Calculated properties

Within binary-encounter-Bethe (BEB) theory on G0W0 levels//ωB97X-D3(BJ), gaseous IrOF (name: fluorooxoiridium) (remark: not checked against measurements) is found to have a total ionization cross section at an incident electron energy of 100 eV of 8.02 Å², a total ionization cross section at an incident electron energy of 200 eV of 6.88 Å², a total ionization cross section at an incident electron energy of 500 eV of 4.33 Å² and a total ionization cross section at an incident electron energy of 1000 eV of 2.70 Å².

Within binary-encounter-Bethe (BEB) theory on G0W0 levels//ωB97X-D3(BJ), gaseous GaOBr (name: bromooxogallium) (remark: not checked against measurements) is found to have a total ionization cross section at an incident electron energy of 100 eV of 8.40 Å², a total ionization cross section at an incident electron energy of 200 eV of 6.90 Å², a total ionization cross section at an incident electron energy of 500 eV of 4.31 Å² and a total ionization cross section at an incident electron energy of 1000 eV of 2.72 Å².

gaseous MoF5(hmds) (name: (bis(trimethylsilyl)amido)pentafluoromolybdenum) was studied in binary-encounter-Bethe (BEB) theory on G0W0 levels//ωB97X-D3(BJ) (remark: not checked against measurements), where its total ionization cross section at an incident electron energy of 100 eV equals 35.7 Å², its total ionization cross section at an incident electron energy of 200 eV equals 29.6 Å², its total ionization cross section at an incident electron energy of 500 eV equals 18.1 Å² and its total ionization cross section at an incident electron energy of 1000 eV equals 11.1 Å².

Within binary-encounter-Bethe (BEB) theory on G0W0 levels//ωB97X-D3(BJ), gaseous ZrCl3(NHMe) (name: trichloro(methylamido)zirconium) (remark: not checked against measurements) is found to have a total ionization cross section at an incident electron energy of 100 eV of 19.3 Å², a total ionization cross section at an incident electron energy of 200 eV of 15.0 Å², a total ionization cross section at an incident electron energy of 500 eV of 8.69 Å² and a total ionization cross section at an incident electron energy of 1000 eV of 5.23 Å².